Simulation summary

RPBE run on Al₃Sc in Pm3̄m, No. 221, Zr atom occupying a Sc lattice site (remark: not checked against measurements) finished: formation energy above that of the most favorable Zr site, at the Al-rich extreme where the formation energy of a native defect falls to zero = 0.00 eV, formation energy above that of the most favorable Zr site, at the Sc-rich extreme where the formation energy of a native defect falls to zero = 0.00 eV, relative formation energy of Zr (most stable site = 0) at chemical potentials midway between the two limits = 0.00 eV
RPBE run on CoSi₂ in Fm3̄m, No. 225, Zr interstitial (remark: not checked against measurements) finished: formation energy above that of the most favorable Zr site, at the Co-rich extreme where the formation energy of a native defect falls to zero = 0.23 eV, formation energy above that of the most favorable Zr site, at the Si-rich extreme where the formation energy of a native defect falls to zero = 0.00 eV, relative formation energy of Zr (most stable site = 0) at chemical potentials midway between the two limits = 0.00 eV